Simulation summary

Within RPBE//rev-vdW-DF2, Si3H8* → SiH3SiH2* + SiH3* on Cl-precovered, Si-terminated CoSi2(111) (9.0 Cl/nm²) (surface cell area 1.12 nm²) (remark: the surface itself rearranges; may include a further rebuilding of the surface; only an estimate, as no saddle converged; the reactant is unbound in this method, so this means little; the top lies below the separated reactants or products) is found to have a forward activation barrier from the adsorbed reactant of 2.85 eV.
AlFI2_ads → AlI2_ads + F_ads on aluminum-terminated NiAl(100) was studied in rev-vdW-DF2 (remark: this method missed its lab check), where its forward activation barrier from the adsorbed reactant equals 0.45 eV and its apparent activation energy relative to the gas-phase reactant equals -2.54 eV.
NiCl2* → NiCl* + Cl* on the Ni-terminated δ-Ni2Si(100) surface (b < a < c setting) with 13.4 Si/nm² preadsorbed (surface cell area 1.05 nm²) was studied in optB88-vdW//rev-vdW-DF2 (remark: the same calculation in rev-vdW-DF2 missed its lab check on clean surfaces' barriers; the surface itself rearranges; it may split as it lands; the saddle is mainly another motion than the bond's breaking), where its forward activation barrier from the adsorbed reactant equals 0.14 eV.
Within optB88-vdW//rev-vdW-DF2, the reaction Rh(CH2CHCHCH2)(Cp)* → Rh(Cp)* + CH2CHCHCH2* on Rh(211) precovered with 11.2 H per nm² (surface cell area 1.78 nm²) (remark: the same calculation in rev-vdW-DF2 missed its lab check on clean surfaces' barriers) is found to have a forward activation barrier from the adsorbed reactant of 0.08 eV and an apparent activation energy relative to the gas-phase reactant of -2.59 eV.
Within r²SCAN+rVV10//rev-vdW-DF2, the reaction Ti(N(CH3)2)3(Cp)* → Ti(cyclo[CCHCHCHCH])(N(CH3)2)3* + H* on Si-terminated C54-TiSi2(111) precovered with 8.8 Si per nm² (surface cell area 1.82 nm²) (remark: the same calculation in rev-vdW-DF2 missed its lab check on clean surfaces' barriers; the search may have missed a lower arrangement of the layer; the barrier may be too low, as DFT didn't follow the whole path) is found to have a forward activation barrier from the adsorbed reactant of 1.19 eV and an apparent activation energy relative to the gas-phase reactant of -0.44 eV.
the surface reaction CpAl(CH$_{3}$CH(CH$_{2}$)CH$_{3}$)2(ads) → CpAl(CH$_{3}$CH(CH$_{2}$)CH$_{3}$)(ads) + CH$_{3}$CH(CH$_{2}$)CH$_{3}$(ads) on Al/Co-terminated CoAl(110) was studied in optB88-vdW//rev-vdW-DF2 (remark: the same calculation in rev-vdW-DF2 missed its lab check; an adsorbate's ring lies on the surface, and has nearly left its metal), where its forward activation barrier from the adsorbed reactant equals 0.41 eV.
Within rev-vdW-DF2, the reaction AlH3(N(CH3)3)* → AlH3* + N(CH3)3* on Al/Sc-terminated Al3Sc(111) precovered with 3.4 N(CH3)2 per nm² (surface cell area 1.16 nm²) (remark: this method missed its lab check on clean surfaces' barriers; the layer rearranges into a higher form than its reference, and a lower one may exist; an adsorbed state may be short-lived; only an estimate, as no saddle converged) is found to have a forward activation barrier from the adsorbed reactant of 0.46 eV.
the surface step SiH3CH3* → CH3* + SiH3* on Si-terminated tetragonal WSi2(112) with a preadsorbed Si coverage of 14.5 nm⁻² (surface cell area 1.24 nm²) was studied in rev-vdW-DF2 (remark: this method missed its lab check on clean surfaces' barriers; the surface itself rearranges; the layer rearranges into a lower form than its reference; an adsorbed state may be short-lived; the search may have missed a lower arrangement of the layer), where its forward activation barrier from the adsorbed reactant equals 1.88 eV.
Within RPBE//rev-vdW-DF2, dissociation of adsorbed MoCl5 into MoCl4* and Cl* on Si-terminated MoSi2(112) (tetragonal phase) bearing 3.2 N(CH3)2 per nm² (surface cell area 1.24 nm²) (remark: the reactant is unbound in this method, so this means little) is found to have a forward activation barrier from the adsorbed reactant of 0.41 eV.
Within RPBE//rev-vdW-DF2, the reaction Ni(acac)2* → Ni(acac)* + acac* on Ni/Si-terminated NiSi(111) precovered with 5.2 Cl per nm² (1.54 nm² cell, acac: acetylacetonate) (remark: the layer rearranges into a higher form than its reference, and a lower one may exist; the search may have missed a lower arrangement of the layer; a lower path may have been missed; the saddle is mainly another motion than the bond's breaking; DFT didn't follow the whole path; the reactant is unbound in this method, so this means little) is found to have a forward activation barrier from the adsorbed reactant of 0.34 eV.
the HCOOH* → CHOH* + O* step on an Ru(0001) slab with 1.9 chd per nm² already adsorbed (1.59 nm² cell, chd: 1,3-cyclohexadiene) was studied in RPBE//rev-vdW-DF2, where its forward activation barrier from the adsorbed reactant equals 0.93 eV.
the decomposition of adsorbed CNH into adsorbed NH and adsorbed C on Al/Cu-terminated θ-CuAl2(101) was studied in r²SCAN+rVV10//rev-vdW-DF2 (remark: the same calculation in rev-vdW-DF2 missed its lab check), where its forward activation barrier from the adsorbed reactant equals 0.82 eV.